Calculated properties

With r²SCAN, we obtain for ordered Ga0.5Al0.5F3 in P312, #149 a shear modulus of 68 GPa and a Young's modulus of 165 GPa.

Calculations on potassium auride in P6_3/mmc, #194 with r²SCAN+rVV10 yield a shear modulus of 11 GPa and a Young's modulus of 30 GPa.